Calculated properties

1. CrGa₄ (Im-3m): DFT (PBE) theoretical density 6.033 g cm⁻³, average nearest-neighbor distance 2.455 angstrom, unit cell dimension a 5.669 angstrom, average distance from the Cr site to its 8 nearest neighbors 2.455 angstrom; vs measured: a = 5.64 Å (PtHg4 type)